Computed values

formula  symmetry  system  functional  remark  result
rocksalt-structured ZnO with substitutional Ce (4.17% of cation sites) and charge-compensating cation vacancies (4.17% of cation sites)  -  σ = 0, single SQS configuration, Zn44Ce2O48  LDA  not checked against measurements  lattice constant a 4.240 Å
c-In2O3  -  Mo_In, charge +1, spin 1, on the In site with 6 O at a mean 2.19 Å, about C2 symmetry, nucleus: O with 1 Mo at 2.01 Å and 3 In at 2.24 to 2.30 Å, 2.01 Å from the atom with the most spin, mean of 2 alike  r2SCAN on HSE06 geometries  in a test radical the isotropic part was over 25% off the all-electron value  isotropic ¹⁷O hyperfine coupling a -1.77 MHz; axial ¹⁷O hyperfine coupling b (A∥ = a + 2b) -2.69 MHz
clean β-Si3N4(0001) surface  -  C atom (in C4F5; bonded to 2 F and 2 C) of reacted octafluorocyclobutane (split into C4F5 (on N and Si) and 3 × F (on Si)), surface coverage 0.67 nm⁻²  r2SCAN ΔSCF on r2SCAN+rVV10 geometries  not checked against measurements; the surface is metastable, as it has a lower form; other products may be lower  initial-state part of the C 1s shift (relative to C bonded to 2 F and 2 C in gaseous C4F8) 0.54 eV
silicon at the Σ7 (321)[-111] symmetric tilt grain boundary in body-centered cubic tungsten  -  solute coverage of one atom per 0.94 nm²  GGA-PBEsol  the same calculation in r2SCAN missed its lab check  segregation energy from a substitutional site in bulk W (negative if bound) (most stable site) -1.21 eV
bare Cu(111) facet  -  reaction F* + BF2* → BF3 (ligand's removal by a reducing agent's fragment; following BF3 → BF2* + F*; the grafted B is bonded to two Cu of the surface), cell cross-section 0.88 nm² parallel to the surface  r2SCAN+rVV10  -  Bader charge of the reacting B atom at the transition state 1.75 e; Bader charge of the reacting F atom at the transition state -0.74 e
single Cr adatom on bare CoSi2(111), ending in a Si-Co-Si trilayer  -  -  r2SCAN+rVV10  this method missed its lab check on barriers; functionals disagree on its spin  hopping diffusion barrier in the easiest direction 1.159 eV
am-InGaZnO4 with a surface OH concentration of 6.9 per nm²  -  C atom (in C3H10NOSn; bonded to 3 H and Sn) of the adsorbed product of the step O-SnMe(NMe2)2* + H2O → O-SnMe(NMe2)(OH)* + HNMe2 (earlier: SnMe(NMe2)3 binds at O-H and loses NMe2 as HNMe2), surface coverage 0.86 nm⁻²  PBEsol ΔSCF on r2SCAN+rVV10 geometries  not checked against measurements; one small patch, and a learned potential made the glass; the surface is metastable, as it has a lower form; the product may have lower forms  core-level C 1s binding-energy shift (relative to C bonded to 3 H and Sn in gaseous SnMe(NMe2)3) -0.30 eV
ordered Hf0.5Zr0.5O2  #4  Ce_Hf, chemically ordered alloy  r²SCAN  this charge state isn't settled  Bader charge of the Ce atom (defect charge +2) 2.42 e; Bader charge of the Ce atom (defect charge 0) 2.41 e; Bader charge of the Ce atom (defect charge -1) 2.13 e; Bader charge of the Ce atom (defect charge -3) 2.02 e
grain-boundary diffusion of Sc along the (10-11)[1-210] symmetric tilt boundary of hcp Ru  -  -  GGA-PBEsol  the same calculation in r2SCAN missed its lab check  activation energy including any defect formation (along [1-210]) 3.84 eV; activation energy including any defect formation (along [10-1-2]) 4.74 eV; activation energy in the easiest direction minus the bulk's -1.24 eV; activation energy in the easiest direction minus the bulk's, plus the segregation energy -1.73 eV
cubic SrTiO3  -  vanadium incorporated on the Ti sublattice  DD-RSH-CAM  a charge may not be stable; less sure for a partly filled d or f shell; this method missed its lab check  transition level above valence band (0/-1) 2.43 eV; transition level below conduction band (0/-1) 1.84 eV
the reaction Si3H8* → SiH3SiH2SiH2* + H* on Si-terminated C54-TiSi2(111) precovered with 4.4 CH3CH(CH3)O per nm²  -  1.36 nm² cell  rev-vdW-DF2  the layer has a lower arrangement that the search missed; the saddle has no imaginary mode on a rigid slab; the surface itself rearranges; counts from the reactant's rearranged layer; the top may be too high, as its layer is in a higher form than the reactant's; the search may have missed a lower arrangement of the layer; the barrier may be too low, as DFT didn't follow the whole path  Si-H distance in the transition state (breaking bond) 2.11 Å; net Bader charge on the adsorbate in the transition state -0.90 e; zero-point correction to the forward barrier -0.07 eV
aqueous cleavage of the Si-N bond of Si(OPO(OH)2)(OH)2-NHSiH3 (a cluster model of nitride in phosphoric acid) by H2PO4⁻  -  3 added explicit waters, c(etchant) = 1 mol/L, along the associative path  ωB97M-V/C-PCM//B3LYP-D4  this method missed its lab check  Gibbs energy of the reactant complex relative to the separated reactants (25 °C) -43.0 kJ/mol; Gibbs energy of the first transition state relative to the separated reactants (Si-O forms, 25 °C) -3.4 kJ/mol; Gibbs energy of the intermediate relative to the separated reactants (adduct, 25 °C) -35.3 kJ/mol; Gibbs energy of the second transition state relative to the separated reactants (Si-N breaks, 25 °C) -30.2 kJ/mol; Gibbs energy of the product complex relative to the separated reactants (25 °C) -69.6 kJ/mol
one O2 molecule on free-standing monolayer h-BN with a triangular 16-atom hole (ten B and six N) whose 12 rim atoms are replaced by O  -  relaxed defect asymmetric between its two sides, one designated the upper  r2SCAN+rVV10  r2SCAN+rVV10 missed its lab check on the few such cases measured  adsorption energy (in its physisorption well on the upper side, negative if bound) -0.078 eV
4H-SiC  P63mc  B on Si's site next to Mg on Si's site, 4H polytype, charge -2, spin 1/2, on the quasi-cubic site of Si and the quasi-cubic site of Si, about C1 symmetry  PBEsol on HSE06 geometries  -  net spin on all the B atoms 0.00 electrons; net spin on all the C atoms 0.87 electrons; net spin on all the Mg atoms 0.06 electrons; net spin on all the Si atoms 0.07 electrons
amorphous In-Ga-Zn oxide (In:Ga:Zn = 5:1:3)  -  O atom (bonded to 4 In; 2.70 Å from the defect) (the lower in coupling of 2 such) at an O vacancy holding one H (charge -1; as H on metal; the missing O was bonded to 4 In; nearest metals In at 1.8 Å, In at 1.9 Å, In at 2.1 Å, In at 2.8 Å and Ga at 3.7 Å)  r²SCAN  such values missed their lab check; a learned potential made the glass; it may ionize in a larger cell; metals trap two of the electrons, and in HSE06 such forms are almost never as stable as charge +1  quadrupole coupling C_Q of ¹⁷O -3.73 MHz; field-gradient asymmetry η 0.45
Be-substituted BP (F-43m, 1.56% Be occupancy on the B site, 6.7×10²⁰ cm⁻³)  -  periodic dopants in the neutral charge state, lattice vectors of the r2SCAN-relaxed undoped host, spin-orbit effects omitted  HSE06 on r2SCAN geometries  not checked against measurements  Fermi level below the valence band edge 0.226 eV; Fermi level below the conduction band edge 2.098 eV
hydrogen interstitial (H_i) in amorphous In-Ti oxide with In:Ti = 5:1  -  realization no. 5 of the 155-atom cell, electron chemical potential at the CBM, atomic reference ½H2  HSE06 (relaxed in HSE06)  a learned potential made the glass; not checked against measurements  formation energy at the most stable site (charge +1) -1.00 eV; formation energy at the most stable site (charge -1, counting only the hydride at -1) 0.77 eV; formation energy at the most stable site (charge -1, as a hydroxyl beside two trapped electrons) 0.06 eV
sublimation 1/2 Ga2(C4H7O3)2(Me)4(s) → GaC6H13O3(g) (C4H7O3 has SMILES COC(=O)C(C)[O-])  -  molecular crystal structure, sp. gr. P21, primitive cell containing 2 f.u.  rev-vdW-DF2  this method missed its lab check on differences between like compounds; this functional's sublimation energies depend on the pseudopotentials  static sublimation energy (no vibrations) 115.0 kJ/mol; sublimation enthalpy at 298 K 109.0 kJ/mol
diffusion of the pair of substitutional Ru and a vacancy on Ni sites along the (011) twin boundary in MnP-type NiSi  -  -  GGA-PBEsol  not checked against measurements  segregation energy from the same defect in bulk NiSi (negative if bound) -0.32 eV
bare (111)-oriented rhodium surface  -  F atom (bonded to S, and to Rh of the surface; one of 2 alike) of intact adsorbed SF4, surface coverage 1.01 nm⁻²  PBEsol ΔSCF on r2SCAN+rVV10 geometries  not checked against measurements  core-level F 1s binding-energy shift (relative to F bonded to S in gaseous SF4, F-S 1.66 Å, after adding the adsorbate-free surface's work function) -3.58 eV
bare Pt(111)  -  N atom (bonded to 2 C and Si, and to Pt of the surface; one of 2 alike) of intact adsorbed SiMe2(NMe2)2, coverage 0.94 per nm²  PBEsol ΔSCF on r2SCAN+rVV10 geometries  not checked against measurements  core-level N 1s binding-energy shift (relative to N bonded to 2 C and Si in gaseous SiMe2(NMe2)2, after adding the adsorbate-free surface's work function) 1.48 eV
bare (001)-oriented monoclinic ZrO2 surface  -  etch step CH3F(g) → CH3 (on 1 O) + F (on 2 Zr) (CH3F breaking its C-F bond), computational cell spanning 1.07 nm² in the surface plane  rev-vdW-DF2//r2SCAN+rVV10  not checked against measurements; the surface is metastable, as it has a lower form  activation barrier (from the adsorbed state) 1.19 eV; transition-state energy (relative to the separated reactants) 0.46 eV; reverse barrier 2.90 eV
vacant O site with NH introduced, near the interface of amorphous HfO2 on amorphous In2O3  -  at a depth of 5.4 Å in amorphous HfO2 from interface 1  HISS  one site in one model; shallow levels aren't counted; the passivant doesn't stay bonded at the defect; the defect moves or rebonds away from this site; a nearby site is lower; a lower state of another sort isn't counted; includes a wider rearrangement of the stack; a more oxidized form may be more stable; its depth differs with its charge  stable charge with the Fermi level at the VBM of amorphous In2O3 6 e
•In≡P2O dangling bond with an added F, near the HfO2/InP(001) interface with In termination  -  1.0 Å from interface 2 on the InP side, bottom cation-terminated InP(001) surface in contact with HfO2  HSE06  one site in one model; one charge is only metastable; a lower structure may be missing; the passivant also bonds to other atoms; the passivant doesn't stay bonded at the defect; the defect moves or rebonds away from this site; its depth differs with its charge; this method missed its lab check  transition level above valence band of InP (+2/+1) 2.16 eV
cleavage of the Ge–Si bond by aqueous OH⁻ in the Ge(SiH3)(OH)2-SiH3 cluster model of SiGe  -  6 added explicit waters, c(etchant) = 1 mol/L, along the associative path  PBE0-D3(BJ)/SMD//B3LYP-D4  this method missed its lab check  Gibbs energy of the product complex relative to the separated reactants (25 °C) -15.9 kJ/mol
antipolar orthorhombic (Pbca) ZrO2 with Zn on 3.12% of the cation sites and compensating vacancies on 1.56% of the O sites  -  clamped to the polar phase's (111) plane at 0% biaxial strain, in its own lowest orientation, one quasi-random Zr31ZnO63 cell  r²SCAN  not checked against measurements  calculated band gap (counting any defect levels) 4.0 eV
zinc-blende Si0.5Ge0.5  #216  Sb_Si–B_Ge complex, an ordered alloy, charge 0, C3v symmetry, atom: the defect's B, with 3 Si and 1 Sb as neighbours  r²SCAN  -  single-atom (Einstein) wavenumber (stiffest axis, with all other atoms held) 567 cm-1; single-atom (Einstein) wavenumber (middle axis, with all other atoms held) 567 cm-1; single-atom (Einstein) wavenumber (softest axis, with all other atoms held) 492 cm-1
vapor-phase exchange reaction [Ta(N(CH3)2)5] + BH3 → [TaH(N(CH3)2)4] + BH2N(CH3)2  -  -  PW6B95-D3(BJ)//ωB97X-D3(BJ)  not checked against measurements  transition-state enthalpy at 298 K (relative to the separated reactants, singlet path, step 2 of 2) -111.5 kJ/mol
a-In–Ga–Zn–O with cation ratio In:Ga:Zn = 5:1:6  -  Zn atom (bonded to 4 O; 2.97 Å from the defect) at interstitial H (charge +1; as a hydroxyl; nearest metals In at 2.5 Å, In at 2.6 Å, In at 2.7 Å, Ga at 2.7 Å and Zn at 3.0 Å)  r²SCAN  not checked against measurements; a learned potential made the glass; without the cell's charged background, about 0.2 eV higher per unit of positive charge; with the core hole its sign may differ  initial-state Zn 1s binding-energy shift (relative to its element's mean in the defect-free film) -0.32 eV; initial-state Zn 1s binding-energy shift (relative to the same atom without the defect) 0.05 eV
gaseous CoCp(CO)(N2)  -  name: carbonyl(cyclopentadienyl)(dinitrogen)cobalt  r2SCAN-D4//ωB97X-D3(BJ)  not checked against measurements; the double hybrid and the other functionals disagree; a ground state's spin is unsure; another form is lower in this method; this method's vertical and adiabatic electronic energies are in an impossible order, so at least one is poor  adiabatic electron affinity (the anion is in loosely held pieces) 0.37 eV
amorphous In-Zn oxide (In:Zn = 2:1)  -  In atom (bonded to 5 O; 3.89 Å from the defect) at interstitial H (charge -1; as H on metal; nearest metals In at 1.9 Å, In at 2.0 Å, Zn at 2.9 Å, In at 3.1 Å and In at 3.1 Å)  HSE06 on r2SCAN geometries  such values missed their lab check, which had only other elements; a learned potential made the glass; usually not the lowest form at this charge  quadrupole coupling C_Q of ¹¹⁵In 253 MHz
initially bare NbN(100), after replacing 10.3 N per nm² by 3 F each  -  0.78 nm² cell  rev-vdW-DF2//r2SCAN+rVV10  a rebuilt layer, which a real surface needn't reach; the slab may be too thin  work function 6.30 eV; change in work function from the unmodified surface 2.74 eV